DFT results

* 4H-SiC in P63mc, Be_C, 4H polytype, charge -1, spin 1/2, on the quasi-cubic site of C, about Cs symmetry, nucleus: Si with 4 C at 1.88 to 1.90 Å, 4.76 Å from the atom with the most spin, mean of 2 alike: r2SCAN on HSE06 geometries (remark: rough, as it's sensitive to the k-mesh; the isotropic part lacks core polarization) isotropic hyperfine constant a(²⁹Si) -5.95 MHz, b(²⁹Si) (A∥ = a + 2b) -2.72 MHz